{"compound": "GePt2Pu2", "space_group": "P4/mbm, tetragonal", "method": "HSE06 hybrid DFT", "remark": "not the ground state; doubtful: the cell isn't fully relaxed", "D(E) averaged from about 0.2 eV below to about 0.2 eV above EF [states/eV per atom]": 0.444, "spin polarisation in the vicinity of the Fermi level [%]": 19.29, "largest local spin magnetic moment μ_spin [μB]": 4.721}
{"compound": "AlCu5Zn4", "space_group": "P4/mmm, tetragonal", "method": "BEEF-vdW", "D(E) averaged from about 0.2 eV below to about 0.2 eV above EF [states/eV per atom]": 0.226}
{"compound": "Ba4RuAu", "space_group": "C2/m", "method": "r2SCAN meta-GGA", "D(E) averaged from about 0.2 eV below to about 0.2 eV above EF [states/eV per atom]": 0.720, "Voigt–Reuss–Hill shear modulus [GPa]": 5.47, "E_VRH [GPa]": 14.13, "Poisson's ratio (Hill)": 0.291, "longitudinal wave velocity of the polycrystalline aggregate [km s⁻¹]": 1.878, "polycrystalline shear wave velocity [km s⁻¹]": 1.019}
{"compound": "Co2Mo3Rh2Ta", "space_group": "Fmm2, orthorhombic", "method": "rMS-RPBEl", "D(E) averaged from about 0.2 eV below to about 0.2 eV above EF [states/eV per atom]": 0.714}
{"compound": "CeIn5Re", "space_group": "P4/mmm, tetragonal", "method": "TM", "D(E) averaged from about 0.2 eV below to about 0.2 eV above EF [states/eV per atom]": 0.856, "spin polarisation in the vicinity of the Fermi level [%]": 39.31, "largest local spin magnetic moment μ_spin [μB]": 0.802}
{"compound": "Ga2NaYZn2", "space_group": "P-3m1, trigonal", "method": "optB88-vdW", "D(E) averaged from about 0.2 eV below to about 0.2 eV above EF [states/eV per atom]": 0.287}
{"compound": "Hf3TaP4", "space_group": "P3m1", "system": "on the lattice of Hf3ZrP4", "method": "r2SCAN meta-GGA", "D(E) averaged from about 0.2 eV below to about 0.2 eV above EF [states/eV per atom]": 0.334}
{"compound": "As3CsCu2Mg2", "space_group": "Pmmm, orthorhombic", "method": "r2SCAN meta-GGA", "D(E) averaged from about 0.2 eV below to about 0.2 eV above EF [states/eV per atom]": 0.476}
{"compound": "ZrTa6Nb2", "space_group": "P-3m1", "method": "WC", "D(E) averaged from about 0.2 eV below to about 0.2 eV above EF [states/eV per atom]": 1.411}
{"compound": "GeHfY", "space_group": "P4/nmm, tetragonal", "method": "optB88-vdW", "D(E) averaged from about 0.2 eV below to about 0.2 eV above EF [states/eV per atom]": 0.764}
{"compound": "CdGa3", "space_group": "Cmmm, orthorhombic", "system": "under uniaxial strain of +2% in the [010] direction", "method": "DFT (PBEsol)", "D(E) averaged from about 0.2 eV below to about 0.2 eV above EF [states/eV per atom]": 0.349, "Fermi-surface average of vF [10⁵ m/s]": 12.02, "uniaxial stress (+ tensile, − compressive) [GPa]": 1.301}
{"compound": "Ba2InZn2", "space_group": "C2/c, monoclinic", "method": "r2SCAN meta-GGA", "D(E) averaged from about 0.2 eV below to about 0.2 eV above EF [states/eV per atom]": 0.676, "Voigt–Reuss–Hill shear modulus [GPa]": 12.95, "E_VRH [GPa]": 33.79, "Poisson's ratio (Hill)": 0.305, "longitudinal wave velocity of the polycrystalline aggregate [km s⁻¹]": 2.876, "polycrystalline shear wave velocity [km s⁻¹]": 1.524}
{"compound": "CrGaRh", "space_group": "P3m1, trigonal", "method": "DFT-LDA", "remark": "doubtful", "D(E) averaged from about 0.2 eV below to about 0.2 eV above EF [states/eV per atom]": 0.739, "spin polarisation in the vicinity of the Fermi level [%]": 64.05, "largest local spin magnetic moment μ_spin [μB]": 2.567}
{"compound": "BaMgIn3", "space_group": "I-4m2", "system": "+1.5% uniaxial strain along [100], other dimensions held", "method": "HSE06 hybrid DFT", "D(E) averaged from about 0.2 eV below to about 0.2 eV above EF [states/eV per atom]": 0.272}
{"compound": "Al7Ti3", "space_group": "C2/m, monoclinic", "system": "-3.6% (001) biaxial strain, out-of-plane dimension fixed", "method": "OFR2", "D(E) averaged from about 0.2 eV below to about 0.2 eV above EF [states/eV per atom]": 0.448}
{"compound": "1T-SiTe2", "system": "uniaxial [11-20] strain of +3%, laterally clamped", "method": "r²SCAN+rVV10", "D(E) averaged from about 0.2 eV below to about 0.2 eV above EF [states/eV per atom]": 0.415, "Fermi-surface average of vF [10⁵ m/s]": 4.602}